Calculated properties

Task: estimate the DFT-PBE result for a 2D slab of Bi₃SbS₃Te₃ (+2% biaxial strain in its plane).
Answer: mean nearest-neighbour distance 2.938 Å, vertical distance between the top and bottom atoms 7.056 Å, smallest first-neighbour distance of tellurium 3.010 Å and first-shell Te bond distance (max.) 3.081 Å

Task: estimate the DFT-r2SCAN result for a 2D slab of Bi₂S₃ (bismuth sulfide) (-1% biaxial strain in its plane).
Answer: mean nearest-neighbour distance 2.619 Å, vertical distance between the top and bottom atoms 6.446 Å, smallest first-neighbour distance of bismuth 2.595 Å and first-shell Bi bond distance (max.) 3.141 Å

Q: What does rev-vdW-DF2 give for MoVTe4 in P-6m2 (+1.5% biaxial strain in the (0001) plane, other dimensions held)?
A: The mean nearest-neighbour distance is 2.730 Å, the smallest first-neighbour distance of tellurium is 2.712 Å and the first-shell Te bond distance (max.) is 2.747 Å.

Task: estimate the DFT-PBEsol result for CrNiAs (chromium nickel arsenide) in P6̄2m (+6.75% shear strain between [11-20] and [1-100]).
Answer: mean nearest-neighbour distance 2.356 Å, smallest first-neighbour distance of nickel 2.273 Å and first-shell Ni bond distance (max.) 2.882 Å

Task: estimate the DFT-PBE result for a 2D slab of SnPt₃S₂Se₆ (+1.6% uniaxial strain along a shortest lattice vector, other dimensions held).
Answer: mean nearest-neighbour distance 2.494 Å, vertical distance between the top and bottom atoms 3.083 Å, smallest first-neighbour distance of selenium 2.525 Å and first-shell Se bond distance (max.) 2.733 Å

Q: What does DFT-PBE give for GeSi₂N₄ in Pm (+4.5% shear strain between [010] and [100])?
A: The mean nearest-neighbour distance is 1.762 Å, the smallest first-neighbour distance of nitrogen is 1.726 Å and the first-shell N bond distance (max.) is 1.850 Å.

Task: estimate the DFT-PBE result for a 2D slab of BiAsSe₂Te.
Answer: mean nearest-neighbour distance 2.770 Å, vertical distance between the top and bottom atoms 7.109 Å, unit cell dimension a 4.090 Å, b 7.156 Å and mean distance between the arsenic site and the 6 closest atoms 2.875 Å

Q: What does DFT-r2SCAN give for ThTc₂Si₂ (thorium technetium silicide) in I4/mmm (+1.6% biaxial strain in the (001) plane, other dimensions held)?
A: The mean nearest-neighbour distance is 2.599 Å, the smallest first-neighbour distance of silicon is 2.434 Å and the first-shell Si bond distance (max.) is 2.665 Å.

Task: estimate the DFT-PBEsol result for a sheet of NbSeI2 (remark: doubtful).
Answer: mean nearest-neighbour distance 2.558 Å

Q: What does DFT-r2SCAN give for Hg₃Zn₃SeTe₅ in P3m1 (+1.5% biaxial strain in the (0001) plane, other dimensions held)?
A: The mean nearest-neighbour distance is 2.701 Å, the smallest first-neighbour distance of mercury is 2.685 Å and the first-shell Hg bond distance (max.) is 2.834 Å.

Task: estimate the DFT-PBE result for a 2D slab of Tl₂ClI (+3% biaxial strain in its plane).
Answer: mean nearest-neighbour distance 3.099 Å, vertical distance between the top and bottom atoms 3.247 Å, smallest first-neighbour distance of thallium 2.952 Å and first-shell Tl bond distance (max.) 3.536 Å

Task: estimate the DFT-r2SCAN result for CdSb (cadmium antimonide) in P4/mmm (on the lattice of InSb).
Answer: mean nearest-neighbour distance 3.026 Å and mean distance between the cadmium site and the 6 closest atoms 3.055 Å

Task: estimate the DFT-PBE result for CsLiH4SO5 in Cm (+3% biaxial strain in the (001) plane, other dimensions held).
Answer: mean nearest-neighbour distance 1.448 Å, smallest first-neighbour distance of lithium 1.983 Å and first-shell Li bond distance (max.) 2.049 Å

Q: What does DFT-PBE give for SnSi7 in Pm (on the lattice of GeSi7)?
A: The mean nearest-neighbour distance is 2.345 Å and the mean distance between the tin site and the 4 closest atoms is 2.513 Å.

Q: What does DFT-PBEsol give for Sn₆S₃Se₂Te in P2/m (on the lattice of Pb6S3Se2Te)?
A: The mean nearest-neighbour distance is 2.949 Å and the mean distance between the tin site and the 6 closest atoms is 3.037 Å.

Task: estimate the DFT-PBEsol result for wurtzite CdTe in P63mc (+1.5% uniaxial strain along [1-100], other dimensions held).
Answer: mean nearest-neighbour distance 2.814 Å, smallest first-neighbour distance of tellurium 2.814 Å and first-shell Te bond distance (max.) 2.820 Å

Task: estimate the PBE+D3(BJ) result for Ti₂VS₄Se₂ in P3m1 (-3% biaxial strain in the (0001) plane, other dimensions held).
Answer: mean nearest-neighbour distance 2.394 Å, smallest first-neighbour distance of vanadium 2.351 Å and first-shell V bond distance (max.) 2.354 Å

Q: What does DFT-PBEsol give for CrTiCN in Cm (+1.5% biaxial strain in the (001) plane, other dimensions held)?
A: The mean nearest-neighbour distance is 2.073 Å, the smallest first-neighbour distance of nitrogen is 2.103 Å and the first-shell N bond distance (max.) is 2.125 Å.

Q: What does r2SCAN+rVV10 give for PbSiCSn in R3m (on the lattice of GeSiCSn)?
A: The mean nearest-neighbour distance is 2.158 Å and the average distance from the Pb site to its first coordination shell is 2.677 Å.

Q: What does DFT-PBEsol give for AgPd₂Ge (silver palladium germanide) in Fm3̄m (on the lattice of LiPd2Ge)?
A: The mean nearest-neighbour distance is 2.598 Å and the mean distance between the silver site and the 8 closest atoms is 2.598 Å.

Q: What does DFT-PBE give for Ca₃Cu₂O₄Cl₂ in I4/mmm (+1% biaxial strain in the (001) plane, other dimensions held)?
A: The mean nearest-neighbour distance is 2.268 Å, the smallest first-neighbour distance of oxygen is 1.960 Å and the first-shell O bond distance (max.) is 1.960 Å.

Task: estimate the DFT-PBEsol result for Ti2GeO in Cmmm (on the lattice of Ti2SnO).
Answer: mean nearest-neighbour distance 2.214 Å and mean distance between the germanium site and the 8 closest atoms 2.824 Å

Q: What does DFT-PBE give for CrNbO₄ (chromium niobium oxide) in I4₁md (on the lattice of VNbO4)?
A: The mean nearest-neighbour distance is 1.947 Å and the mean distance between the chromium site and the 6 closest atoms is 2.005 Å.

Q: What does DFT-PBEsol give for In₃GaN₄ (indium gallium nitride) in P4̄3m (+1.5% biaxial strain in the (001) plane, other dimensions held)?
A: The mean nearest-neighbour distance is 2.063 Å, the smallest first-neighbour distance of nitrogen is 1.996 Å and the first-shell N bond distance (max.) is 2.176 Å.